First-principles data

LaLiTe$_2$ (Pmmn, orthorhombic); r²SCAN+SOC; hole-band spin splitting 0.00 meV; valence-band spin-splitting strength α$_v$ 0.00 eV Å; conduction-band spin splitting 0.00 meV; spin-splitting coefficient α$_{CB}$ 0.00 eV Å
Cs2Be2AsP (Cm); r²SCAN+SOC; hole-band spin splitting 2 meV; valence-band spin-splitting strength α$_v$ 0.07 eV Å; conduction-band spin splitting 1 meV